Formula, Space group, System, Functional, Result
LaIrGe, "I4₁md, #109", -1.6% uniaxial strain along [001], DFT-PBEsol, "electronic density of states near the Fermi level (within about 0.2 eV) 0.489 states/eV per atom; strain energy per atom 1.545 meV per atom; uniaxial stress (+ tensile, − compressive) -1.777 GPa"
TiV2, Fd-3m, -1.5% uniaxial strain along [111], optB88-vdW, electronic density of states near the Fermi level (within about 0.2 eV) 2.515 states/eV per atom